According to r²SCAN, a dilute Ge solute in Zr5NbC6 (space group C2/m) has an E_sol(Ge_C) of 2.25 eV, a ΔH_sol(Ge on C site) at saturation of 2.72 eV and a relaxation volume of Ge on the C site of 13.3 Å³.